Q: What does DFT (LDA) give for Vac_Y× in hexagonal Ga₄YLi (#187) (36-atom supercell, elemental reference states) (remark: doubtful: it includes the strain energy of another functional's geometry)?
A: The defect formation enthalpy ΔH_f is 3.26 eV.

Q: What does PET-OMat-S (machine-learned potential) give for a neutral P vacancy in Al3InP4 (P-43m) (32-atom cell, from the pure elements)?
A: The defect formation enthalpy ΔH_f is 3.16 eV.

Q: What does DFT (r2SCAN) give for Vac_Ge× in hexagonal Ge₃Si₃N₈ (#174) (28-atom supercell, elemental reference states)?
A: The defect formation enthalpy ΔH_f is 9.08 eV.

Task: estimate the DFT (PBE) result for Vac_Si× in orthorhombic Ti₂SiGe (#47) (32-atom supercell, elemental reference states).
Answer: defect formation enthalpy ΔH_f 1.84 eV

Q: What does r2SCAN+D3(BJ) give for Sb_Te× (site 3 of 5) in monoclinic BiSb₃SeTe₅ (#8) (30-atom supercell, elemental reference states)?
A: The defect formation enthalpy ΔH_f is 0.87 eV.

Q: What does DFT (PBE) give for Vac_C× in cubic Sn₃SiC₄ (#215) (32-atom supercell, elemental reference states)?
A: The defect formation enthalpy ΔH_f is 1.49 eV.

Q: What does MACE-MPA-0+D3(BJ) (machine-learned potential) give for Te_Se× (3-fold site) in a sheet of GeSb₂Se₂Te₂ (28-atom supercell, elemental reference states)?
A: The defect formation enthalpy ΔH_f is 0.24 eV.

Task: estimate the DFT (r2SCAN) result for a neutral S vacancy (site 2 of 2) in Pt3S2Se4 (P3m1) (36-atom cell, from the pure elements) (remark: doubtful: it includes the strain energy of another functional's geometry).
Answer: defect formation enthalpy ΔH_f 1.72 eV

Q: What does vdW-DF give for Vac_La× in orthorhombic MnLaSi₂ (#63) (32-atom supercell, elemental reference states) (remark: doubtful: it includes the strain energy of another functional's geometry)?
A: The defect formation enthalpy ΔH_f is 3.55 eV.

Q: What does DFT (PBEsol) give for Vac_Nb× in tetragonal NbTa₂C₃ (#139) (30-atom supercell, elemental reference states)?
A: The defect formation enthalpy ΔH_f is 4.30 eV.

Task: estimate the DFT (PBE) result for Vac_S× (site 1 of 4) in rhombohedral Cd₅S₄Se (#160) (30-atom supercell, elemental reference states).
Answer: defect formation enthalpy ΔH_f 2.72 eV

Q: What does PET-OMat-S (machine-learned potential) give for Vac_Te× (site 2 of 6) in triclinic Bi₃SbTe₆ (#1) (30-atom supercell, elemental reference states) (remark: doubtful: it includes the strain energy of another functional's geometry)?
A: The defect formation enthalpy ΔH_f is 1.71 eV.

Q: What does DFT (LDA) give for Vac_O× in cubic SnZrBa₂O₆ (#225) (40-atom supercell, elemental reference states) (remark: doubtful: it includes the strain energy of another functional's geometry)?
A: The defect formation enthalpy ΔH_f is 5.23 eV.

Q: What does DFT (LDA) give for a neutral Ga vacancy in GaAlPSb (R3m) (28-atom cell, from the pure elements)?
A: The defect formation enthalpy ΔH_f is 1.73 eV.

Q: What does DFT (PBE) give for Oᵢ× in tetragonal NbTiC₂ (#123) (32-atom supercell, elemental reference states) (remark: doubtful: it includes the strain energy of another functional's geometry)?
A: The defect formation enthalpy ΔH_f is 2.34 eV.

Q: What does DFT (LDA) give for Vac_O× (next to 1 Ge) in tetragonal Hf₂GeSiO₈ (#119) (36-atom supercell, elemental reference states) (remark: doubtful: it includes the strain energy of another functional's geometry)?
A: The defect formation enthalpy ΔH_f is 4.10 eV.